Simulation summary

When the (10$\bar{1}$0) surface of epsilon-titanium(II) oxide (film 7.3 angstroms in thickness) is calculated with DFT-PBE, the workfunction is 3.5 eV. In experiments on TiO (phase not stated), the work function is 4.7 eV (photoemission spectroscopy).